orthorhombic Ag3Au2Ga in Pmm2 was studied in r2SCAN, where its occupation n_4p per Ga atom equals 2.4 and its band center ε_4p − EF of occupied Ga states equals -3.99 eV. Within r2SCAN, monoclinic CaAc2HfO6 in P21/c is found to have an occupation n_6d per Ac atom of 1.1, an Ac 6d-band center vs. VBM (occupied states) of -1.93 eV, an occupation n_5f per Ac atom of 0.4, an Ac 5f-band center vs. VBM (occupied states) of -1.38 eV, an occupation n_5d per Hf atom of 1.7 and a Hf 5d-band center vs. VBM (occupied states) of -2.39 eV. tetragonal ordered HgTe0.25Se0.25S0.5 in I-42m was studied in r²SCAN+rVV10, where its occupation n_5d per Hg atom equals 10, its band center ε_5d − EF of occupied Hg states equals -6.76 eV, its occupation n_5s per Te atom equals 1.9, its band center ε_5s − EF of occupied Te states equals -11.18 eV, its occupation n_5p per Te atom equals 4.8 and its band center ε_5p − EF of occupied Te states equals -2.26 eV. Within r2SCAN, tetragonal YRh2Ge2 in I4/mmm is found to have an occupation n_4p per Ge atom of 2.8 and a band center ε_4p − EF of occupied Ge states of -4.01 eV. Within r2SCAN, CaPdIn6 in P4/mmm is found to have an occupation n_4d per Pd atom of 9.3, a band center ε_4d − EF of occupied Pd states of -3.56 eV, an occupation n_5s per In atom of 1.1, a band center ε_5s − EF of occupied In states of -5.91 eV, an occupation n_5p per In atom of 2.2 and a band center ε_5p − EF of occupied In states of -3.20 eV. Within r2SCAN, tetragonal SrMg2Sn in P4/nmm is found to have an occupation n_5s per Sn atom of 1.7, a band center ε_5s − EF of occupied Sn states of -7.56 eV, an occupation n_5p per Sn atom of 4.5 and a band center ε_5p − EF of occupied Sn states of -2.17 eV. Within r²SCAN+U, Cu6TaO8 in F222 is found to have an occupation n_3d per Cu atom of 9.3, a band center ε_3d − EF of occupied Cu states of -4.62 eV, an occupation n_5d per Ta atom of 2.2, a band center ε_5d − EF of occupied Ta states of -6.33 eV, an occupation n_2p per O atom of 5.1 and a band center ε_2p − EF of occupied O states of -5.24 eV. Within r²SCAN+rVV10, triclinic Rb2SnS3 in P-1 is found to have an occupation n_4p per Rb atom of 6.0, a Rb 4p-band center vs. VBM (occupied states) of -9.73 eV, an occupation n_5s per Sn atom of 1.1, a Sn 5s-band center vs. VBM (occupied states) of -7.72 eV, an occupation n_5p per Sn atom of 2.0 and an occupation n_3p per S atom of 4.9. hexagonal TiCoGa in P-62m was studied in r2SCAN, where its occupation n_4p per Ga atom equals 2.5 and its band center ε_4p − EF of occupied Ga states equals -3.05 eV. tetragonal CoGa5 in I4/mcm was studied in r2SCAN, where its occupation n_3d per Co atom equals 8.0, its band center ε_3d − EF of occupied Co states equals -1.69 eV, its occupation n_4s per Ga atom equals 1.1, its band center ε_4s − EF of occupied Ga states equals -6.23 eV, its occupation n_4p per Ga atom equals 2.0 and its band center ε_4p − EF of occupied Ga states equals -4.10 eV. Within r2SCAN, rhombohedral Ba2RhIrZn6 in R-3m is found to have an occupation n_5p per Ba atom of 6.0, a band center ε_5p − EF of occupied Ba states of -14.09 eV, an occupation n_4d per Rh atom of 8.9, a band center ε_4d − EF of occupied Rh states of -2.33 eV, an occupation n_5d per Ir atom of 8.7 and a band center ε_5d − EF of occupied Ir states of -2.56 eV. SrLa2MgN in P4/mmm was studied in r²SCAN+rVV10, where its occupation n_5d per La atom equals 2.2, its band center ε_5d − EF of occupied La states equals -1.34 eV, its occupation n_4f per La atom equals 0.2, its band center ε_4f − EF of occupied La states equals -1.69 eV, its occupation n_2p per N atom equals 4.1 and its band center ε_2p − EF of occupied N states equals -2.64 eV.